crystal & symmetry & case & method & remark & solution energy of Sn relative to bulk Sn and bulk Ta [eV] \\
\hline
hexagonal tantalum(III) nitride (TaN) & P-62m & point defect Sn_{Ta}, the lowest of the inequivalent sites & PBEsol on r2SCAN geometries & not checked against measurements; may not be converged with the cell's size & 3.91 \\